DFT results

When ordered W0.125Mo0.875 (I4/mmm) is calculated with EAM (force field), the mean atomic volume is 16 Å³/atom.
When Au2Bi2CsK2Rb (Pm) is calculated with MACE-MPA-0+D3(BJ) (machine-learned potential), the mean atomic volume is 37 Å³/atom.